{"compound": "yttrium platinum sulfide Y6PtS5", "space_group": "C2/m", "method": "r2SCAN", "unscreened plasma frequency ω_p from the r²SCAN functional [eV]": 1.96, "electrical resistivity of a square nanowire 8 nm wide at 300 K (r2SCAN) [μΩ cm]": 103.8, "Ziman resistivity ρ_e-ph at T = 77 K [μΩ cm]": 9.31, "r2SCAN Drude scattering time τ at 300 K [fs]": 20.9, "r2SCAN relative temperature coefficient of the electron-phonon resistivity, d(ln ρ)/dT, at 300 K [% per K]": 0.366, "ρ_max/ρ_min over crystal directions in r2SCAN": 1.36}